Computed values

Sr4Nb2TiPbO12 in P4/mmm, tetragonal by GGA-PBE (remark: doubtful: the cell and its end members may not have kept one structure) -> mixing energy relative to Sr2NbTiO6 and Sr2NbPbO6 in the P4/mmm structure 0.359 meV atom⁻¹